[r²SCAN] skutterudite Ru4CeP12: ΔH_f = -0.77 eV atom⁻¹
[optB88-vdW] rhombohedral Tl2O [R-3m, rhombohedral]: ΔH_f = -0.69 eV atom⁻¹; vs observed: formation enthalpy = -0.6174 eV/atom (298 K)
[r2SCANh] tetragonal Au2Ti [I4/mmm, tetragonal] (remark: in its own antiferromagnetic order): net magnetization = 0.00 μB/atom
[B3LYP] monoclinic CdBi2S4 [C2/m, monoclinic]: theoretical direct gap E_g^dir = 2.78 eV